hexagonal lanthanum oxide, N_O–N_O complex, charge +3, spin 1/2, on the O site with 4 La at a mean 2.39 Å and the O site with 4 La at a mean 2.39 Å, about Ci symmetry, nucleus: O with 4 La at 2.38 to 2.46 Å, 2.87 Å from the atom with the most spin, mean of 2 alike by DD-PBE0 on HSE06 geometries -> ¹⁷O isotropic hyperfine coupling constant -3.19 MHz, ¹⁷O anisotropic HFCC A_aniso (A∥ = A_iso + 2A_aniso) -2.04 MHz, ¹⁷O quadrupolar coupling constant CQ -0.56 MHz, integrated spin magnetization in the atom's Voronoi volume 0.013 electrons
β-gallium oxide (space group C2/m), Va_Ga–Be_Ga complex, charge -1, spin 1/2, on the Ga site with 4 O at a mean 1.84 Å and the Ga site with 6 O at a mean 2.00 Å, about C1 symmetry, nucleus: Ga with 5 O at 1.87 to 1.99 Å, part of the defect, 3.3 Å from the atom with the most spin by PBEsol on HSE06 geometries (remark: this charge is never the stable one; the ground state is unsure; the isotropic part lacks core polarization) -> isotropic hyperfine parameter a(⁶⁹Ga) -6.45 MHz, dipolar hyperfine coupling T(⁶⁹Ga) (A∥ = A_iso + 2T) 0.27 MHz
CoCp2 adsorbed on bare Cu2O(111), undissociated, 0.81 molecules/nm² by RPBE-D3//r²SCAN+rVV10 (remark: not checked against measurements; partly dissociated, with a bond stretched by over 18%; a dense layer's value rather than a lone molecule's; the surface is metastable, as it has a lower form) -> ΔE_ads (negative means binding) -1.66 eV
pentatitanium trisilicide (Ti5Si3) (space group P6_3/mcm), Br at a vacancy trap on the Ti sublattice, energetically most favorable Ti site, Br adjacent to 5 Ti and 3 Si, including the cost of creating the vacancy, relative to gas-phase Br2 and elemental Ti by DFT-r2SCAN (remark: not checked against measurements) -> heat of solution without zero-point correction 2.27 eV, heat of solution with zero-point correction 2.30 eV
H_i at the SiO2/Al0.25Ga0.75N interface for both polarities of Al0.25Ga0.75N, interface 2: amorphous SiO2 on the (000-1) N-terminated face of Al0.25Ga0.75N, site 2.4 Å into the SiO2, bonded to 1 O at q = +1, to 1 Ga at q = -1 by HISS (remark: one site in one model; shallow levels aren't counted; its depth differs with its charge) -> stable charge state q at EF = EV (Al0.25Ga0.75N) 1 e, stable charge q at the Al0.25Ga0.75N conduction-band edge Fermi level position -1 e
cubic indium oxide, Pb_In defect, C2 site of the In sublattice, net charge +1, 1x10^20 defects per cm^3, ignoring scattering by free electrons and holes by HSE06 (partly with r²SCAN force constants) + T-matrix and Boltzmann transport (remark: the same calculation in r2SCAN missed its lab check on dopants that give free carriers; the defect's scattering is probably a little low) -> average inverse phonon lifetime due to defects at 0.5 THz 0.012 ns⁻¹, average inverse phonon lifetime due to defects at 1 THz 0.20 ns⁻¹, average inverse phonon lifetime due to defects at 1.5 THz 1.2 ns⁻¹, average inverse phonon lifetime due to defects at 2 THz 5.5 ns⁻¹, average inverse phonon lifetime due to defects at 3 THz 34 ns⁻¹, average inverse phonon lifetime due to defects at 4 THz 31 ns⁻¹
4H-silicon carbide, H_i–Ti_Si complex, lowest-energy configuration for each charge state by DFT-r2SCAN (remark: not checked against measurements) -> relaxation volume at charge +1, Fermi level at the top of the valence band 9.7 Å³, relaxation volume ΔV_rel of the +1 charge state, Fermi energy at the conduction band edge 10.1 Å³, dΔE_f/dε for (001) in-plane biaxial strain (positive in tension), q = +1, εF = 0 at the VBM -340 meV/%, strain derivative of the defect formation energy for uniaxial stress along [100] (tensile strain positive), charge state +1, EF at the VBM, minimum over defect orientations -138 meV/%, maximum strain derivative of the defect formation energy over orientations, uniaxial tension along [100], charge state +1, Fermi level at the VBM -135 meV/%
SiH2I2 adsorbed on Co-precovered (5.4 nm⁻²) Si-terminated CoSi2(111), supercell area of 1.12 nm² by rev-vdW-DF2 (remark: an adsorbed state may be short-lived; it may split as it lands) -> shortest I–Co bond length between adsorbate and surface 2.55 Å, shortest Si–Co bond length between adsorbate and surface 2.17 Å, shortest bond from adsorbate Si to surface Si 2.89 Å, shortest H–Co bond length between adsorbate and surface 1.53 Å, longest I–Si bond in the adsorbed species 2.64 Å, longest Si–H bond in the adsorbed species 1.88 Å
amorphous 2:1:3 indium-gallium-zinc oxide, O atom (bonded to 2 Ga and 1 Zn; 3.14 Å from the defect) at an O vacancy (charge 0; the missing O was bonded to 3 In; nearest metals In at 1.9 Å, In at 2.0 Å, In at 2.6 Å, Ga at 2.7 Å and Ga at 3.2 Å) by DFT-r2SCAN (remark: not checked against measurements; a learned potential made the glass; with the core hole its sign may differ) -> O 1s XPS binding energy shift (initial-state approximation) referenced to the mean of all O sites in the defect-free film -0.50 eV, initial-state contribution to the O 1s binding energy shift, referenced to the same atom with no defect present 0.07 eV
germanium-I, Mn_Ge defect, at the measured lattice, charge -2, spin 5/2, about Td symmetry, nucleus: Ge with 3 Ge at 2.43 to 2.44 Å and 1 Mn at 2.46 Å, 2.46 Å from the atom with the most spin, mean of 4 alike by DFT-HSE06 (remark: the isotropic part lacks core polarization) -> isotropic ⁷³Ge hyperfine constant 4.22 MHz, b(⁷³Ge) (hyperfine tensor with A∥ = a + 2b) 0.25 MHz
amorphous InGaO_x (In/Ga = 1/2), Ga atom (bonded to 5 O; 3.94 Å from the defect) at an O vacancy holding one H (charge +1; as H on metal; the missing O was bonded to 1 In and 2 Ga; nearest metals Ga at 1.9 Å, In at 2.2 Å, Ga at 2.3 Å, Ga at 3.1 Å and Ga at 3.7 Å) by HSE06 on r²SCAN geometries (remark: such values missed their lab check; a learned potential made the glass) -> nuclear quadrupole coupling constant C_Q of ⁷¹Ga 17.3 MHz
(110)-oriented silicon with hydrogen surface termination outside the reaction site, band of the antisymmetric Ge-H stretch of GeH3 bonded to Si (one mode per cell) at the reacting site after the step Ge2H6(g) → GeH3* + GeH3* (at two bonded surface atoms (bare Si and bare Ge)), 1.3 nm² surface cell by rev-vdW-DF2 (remark: not checked against measurements; the product may have lower forms) -> per-cell infrared absorption intensity for light polarized normal to the surface 0.5 km/mol
oxygen vacancy with incorporated nitrogen near the interface between amorphous SiO2 and the amorphous InGaZnO4 beneath it, within non-crystalline InGaZnO4, 3.3 Å from interface no. 1 by DFT-HSE06 (remark: one site in one model; shallow levels aren't counted; the passivant doesn't stay bonded at the defect; includes a wider rearrangement of the stack; a more oxidized form may be more stable) -> lowest-formation-energy charge state with the Fermi level at the valence band edge of amorphous InGaZnO4 5 e
ferroelectric orthorhombic (Pca2_1) Hf0.5Zr0.5O2(001) sandwiched between IrAl(110) electrodes under short-circuit conditions, 8 cation planes thick, ordered alloy, CsCl-type IrAl strained to fit the film, abrupt single-domain model, polarization counted from cubic fluorite, polarized from bottom to top, with one O moved from the film's outermost layer into the electrode at the top interface, one per 79 Å², neutral cell by PBEsol on r²SCAN+rVV10 geometries (remark: the same calculation in r2SCAN+rVV10 missed its lab check; an electrode reconstructed; the defect may be spread over several sites) -> O transfer energy from the film into the electrode 3.22 eV
pre-reaction complex of the gas-phase protolysis TaI5 + H2O2 → Ta(OOH)I4 + HI, singlet spin state by r²SCAN-D4//ωB97X-D3(BJ) (remark: not checked against measurements) -> H(298 K) − ΣH(free reactants, 298 K) -59.3 kJ/mol
the gas-phase insertion Al(CH3)2Cl + GeH2 → Al(GeH2CH3)(CH3)Cl by ωB97X-D3(BJ) -> molar reaction entropy ΔrS at T = 298 K and p = 1 bar -153.5 J/(mol K), ΔZPVE from reactants to products 17.0 kJ/mol
surface reaction SiH3CH3* → SiH2CH3* + H* over PtSi(011), Si-terminated, axes b < a < c, with a preadsorbed F density of 7.6 per nm², supercell area of 1.58 nm² by rev-vdW-DF2 (remark: this method missed its lab check on clean surfaces' barriers; the surface itself rearranges; the layer rearranges into a lower form than its reference; an adsorbed state may be short-lived; the layer has a lower arrangement that the search missed; the saddle has no imaginary mode on a rigid slab; counts from the reactant's rearranged layer; the top may be too high, as its layer is in a higher form than the reactant's; may include a further rebuilding of the surface) -> Ea,rev (from separately adsorbed products) 0.79 eV
amorphous GaZnO_x (Ga/Zn = 1/2), Ga atom (neighbours O at 1.84, 1.88 and 1.91 Å; H at 1.54 Å; nearest metal Zn at 2.79 Å; 1.54 Å from the defect) at an O vacancy holding one H (charge -1; as H on metal; the missing O was bonded to 3 Ga; nearest metals Ga at 1.5 Å, Ga at 1.9 Å, Ga at 2.0 Å, Zn at 2.5 Å and Zn at 3.4 Å) by LAK ΔSCF on r²SCAN geometries (remark: not checked against measurements; a learned potential made the glass; it may ionize in a larger cell; metals trap two of the electrons, and in HSE06 such forms are almost never as stable as charge +1; without the cell's charged background, about 0.2 eV higher per unit of positive charge) -> XPS chemical shift ΔEb of the Ga 2p level relative to its mean in the defect-free film -0.47 eV
amorphous 5:1:3 indium-gallium-zinc oxide, mean spectrum of 8 random O atoms, defect-free quenched configuration #6, spectral broadening 1 eV, measured ZnO peak used as the energy calibration standard by r²SCAN with half a core hole (remark: not checked against measurements; a learned potential made the glass) -> O K-edge σ_abs at peak 1 of 2 0.91 Mb, O K-edge XAS intensity at the top of peak 2 of 2 (as a cross section) 0.92 Mb
titanium monosilicide (TiSi) (space group Pnma), rhodium diffusion via vacancies, on the Ti site, paired with a V_Ti, axes b < c < a by DFT-r2SCAN (remark: this method missed its lab check) -> Ea for diffusion at constant cv 2.78 eV
molybdenum mononitride (MoN) (space group Pnma), Ar at a vacancy trap on the Mo sublattice, argon with 6 N and 8 Mo in its coordination shell by DFT-r2SCAN -> Bader charge on Ar -0.10 e, QTAIM atomic basin volume of Ar 13.5 Å³
monoclinic HfO2 (P21/c) alloyed with La and P at 6.25% and 6.25% of the metal sites, respectively, fully relaxed, single Hf28La2P2O64 SQS by r²SCAN+rVV10 -> average dynamical charge of La, Born (transverse) 4.30 e, average dynamical charge of Hf, Born (transverse) 5.12 e, average dynamical charge of P, Born (transverse) 4.07 e, average dynamical charge of O, Born (transverse) -2.50 e
α-cristobalite SiO2(101) with 4.9 single silanols per nm², band of the torsion of OH bonded to Si (one mode per cell) at the reacting site after the step O-H* + Hf(OiPr)4 → O-Hf(OiPr)3* + iPrOH, 1.6 nm² cell by r²SCAN+rVV10 (remark: the product may have lower forms) -> weight of the assigned motion in the band 79 %
*NH3 + *I → *NH2 + *HI on Mo(111) by harmonic transition-state theory on rev-vdW-DF2 (remark: this method missed its lab check on barriers; the barrier may be too low, as DFT didn't follow the whole path; the saddle is mainly another motion than the bond's breaking) -> log10 of the forward rate coefficient in s⁻¹ per surface site at 200 °C, for unit coverages of the reactants -9.8, log10 of the forward rate coefficient in s⁻¹ per surface site at 300 °C, for unit coverages of the reactants -5.8, log10 of the forward rate coefficient in s⁻¹ per surface site at 400 °C, for unit coverages of the reactants -2.9, base-10 logarithm of the per-site reverse rate constant in s⁻¹ at 300 °C and unit coverages 8.7
amorphous 3:1:2 indium-gallium-zinc oxide, Ga atom (bonded to 4 O; 3.76 Å from the defect) at an O vacancy holding one H (charge -1; as H on metal; the missing O was bonded to 1 In and 3 Zn; nearest metals Zn at 1.7 Å, Zn at 1.9 Å, In at 2.0 Å, Zn at 2.1 Å and Zn at 3.3 Å) by HSE06 on r²SCAN geometries (remark: such values missed their lab check; a learned potential made the glass; it may ionize in a larger cell; metals trap two of the electrons, and in HSE06 such forms are almost never as stable as charge +1) -> nuclear quadrupole coupling constant C_Q of ⁷¹Ga -7.5 MHz
Ti-site Al at the Σ5 (310)[001] symmetric tilt grain boundary of cubic rock-salt TiN, solute swapped for a Ti atom 2.1 Å from the plane of the boundary, one per 0.57 nm² of boundary area by DFT-r2SCAN (remark: not checked against measurements) -> segregation energy relative to a substitutional site in bulk TiN (negative = favorable segregation) 0.18 eV
Ru (space group P63/mmc), Si-F pair (Si on Ru's site and F off-centre on a vacant Ru site), 96-site supercell, 2.91 Å apart, on lattice sites 2.71 Å apart, sharing 1 host neighbour, F beside 3 Ru by RPBE on rescaled r²SCAN geometries (remark: the same calculation in r2SCAN missed its lab check on indium's pairs in Cu and Ag; may include binding to the vacancy beside F; the interaction reaches far, so further shells and periodic images may matter) -> binding energy Eb (positive values indicate an attractive interaction) 0.307 eV
RhCl3 adsorbed on Rh(111) precovered with 9.9 CO per nm², 1.01 nm² cell by optB88-vdW//rev-vdW-DF2 (remark: the same calculation in rev-vdW-DF2 missed its lab check on clean surfaces) -> binding energy to the surface (negative if bound) -1.70 eV
wurtzite aluminum nitride, Ti_Al–Hf_Al complex, charge 0, spin 1, about C1 symmetry, nucleus: Ti with 4 N at 1.99 to 2.11 Å, part of the defect and with the most spin by DFT-HSE06 (remark: not checked against measurements) -> nuclear quadrupole coupling constant CQ of ⁴⁷Ti -37.2 MHz, ηQ 0.59
a single Zr adatom at a B step (with a triangular microfacet) of Zr(0001) by transition-state theory on RPBE with PBEsol's prefactor (remark: the same calculation in r2SCAN+rVV10 missed its lab check on barriers; the program warned about an electronic state; the slab's magnetism may be an artefact) -> step-down hop rate per path at 25 °C 5.5e-11 s⁻¹, step-down hop rate per path at 100 °C 1.8e-06 s⁻¹, step-down hop rate per path at 250 °C 0.24 s⁻¹, step-down hop rate per path at 400 °C 170 s⁻¹
RuTi (space group Pm-3m), interstitial C, under 1 bar each of CH4 and H2, if no compound forms by r²SCAN+rVV10 on rescaled r²SCAN geometries (remark: not checked against measurements) -> base-10 logarithm of the solid solubility of carbon at 100 °C in atoms per matrix atom -26.4, base-10 logarithm of the solid solubility of carbon at 400 °C in atoms per matrix atom -12.2, base-10 logarithm of the solid solubility of carbon at 800 °C in atoms per matrix atom -5.4
wurtzite ZnO (space group P63mc), N on O's site next to a vacancy of Zn, charge +1, C1 symmetry, local vibrational mode: the 3rd highest of 3, in a phonon gap by RPBE at r²SCAN's lattice (remark: its lab check passed, but had no case like this; the defect's name may not fit its relaxed structure) -> harmonic vibrational wavenumber 343 cm-1